Computed values

r²SCAN predicts that NbTi<sub>3</sub>B<sub>4</sub> (Pm) has a density of states within about 0.2 eV of the Fermi level of 0.427 states/eV per atom.
PBE gives InAg<sub>3</sub> (Pm-3m) (cell parameters taken from Mg<sub>3</sub>In) a density of states within about 0.2 eV of the Fermi level of 0.378 states/eV per atom and a mean Fermi velocity of 10.74 10⁵ m/s.
r²SCAN gives WTiC (P3m1) ((10-10)-plane biaxial strain: -2%) a density of states within about 0.2 eV of the Fermi level of 0.261 states/eV per atom, a mean Fermi velocity of 2.436 10⁵ m/s, an energy relative to the unstrained cell of 16.34 meV/atom and a mean in-plane stress, positive in tension of -10.51 GPa.
r²SCAN gives a 2D sheet of ZrWS<sub>4</sub> (cell parameters taken from WMoS<sub>4</sub>) a density of states within about 0.2 eV of the Fermi level of 0.489 states/eV per atom.
r2SCAN+rVV10 predicts that Fe<sub>3</sub>RuN (C2) has a density of states within about 0.2 eV of the Fermi level of 0.717 states/eV per atom, a spin polarisation near the Fermi level of -29.09 % and a largest spin moment on one atom of 2.740 μB.
AM05 gives PtPbSi (F-43m) a density of states within about 0.2 eV of the Fermi level of 0.412 states/eV per atom and a mean Fermi velocity of 8.182 10⁵ m/s.
PBE predicts that RuPd<sub>3</sub>Pt<sub>2</sub>Si<sub>3</sub> (Pm) has a density of states within about 0.2 eV of the Fermi level of 0.410 states/eV per atom.
LDA gives Re<sub>3</sub>B (Cmcm) ((001)-plane biaxial strain: -1.5%) a density of states within about 0.2 eV of the Fermi level of 0.547 states/eV per atom, an energy relative to the unstrained cell of 10.57 meV/atom and a mean in-plane stress, positive in tension of -9.439 GPa.
revPBE predicts that a 2D sheet of Mo<sub>3</sub>WS<sub>12</sub> has a density of states within about 0.2 eV of the Fermi level of 0.350 states/eV per atom.
PBEsol gives B2 rhodium aluminide (pressurized to 10 GPa) a density of states within about 0.2 eV of the Fermi level of 0.247 states/eV per atom and a mean Fermi velocity of 6.022 10⁵ m/s.
MS2 predicts that HfTi<sub>2</sub>CN<sub>2</sub> (P-3m1) (cell parameters taken from Ti<sub>2</sub>VCN<sub>2</sub>) has a density of states within about 0.2 eV of the Fermi level of 0.292 states/eV per atom.
PBEsol predicts that ZrTaMn (Imma) (-1% biaxial strain in the (010) plane) has a density of states within about 0.2 eV of the Fermi level of 0.777 states/eV per atom.
vdW-DF predicts that WTiO<sub>5</sub> (Amm2) ((010)-plane biaxial strain: +1.2%) has a density of states within about 0.2 eV of the Fermi level of 0.087 states/eV per atom.
LDA predicts that hexagonal close-packed magnesium metal has a density of states within about 0.2 eV of the Fermi level of 0.410 states/eV per atom, a Drude plasma energy (mean over directions) of 7.906 eV, a Drude plasma energy (in the basal plane) of 7.654 eV, a Drude plasma energy (along c) of 8.388 eV, a resistivity times mean free path, ρλ (mean over directions) of 9.321 10⁻¹⁶ Ω m² and a resistivity times mean free path, ρλ (in the basal plane) of 9.692 10⁻¹⁶ Ω m².
PBEsol predicts that C11b tungsten disilicide has a density of states within about 0.2 eV of the Fermi level of 0.090 states/eV per atom.
PBE predicts that In<sub>2</sub>YKP<sub>2</sub> (Pmm2) (pressurized to 3 GPa) has a density of states within about 0.2 eV of the Fermi level of 0.331 states/eV per atom.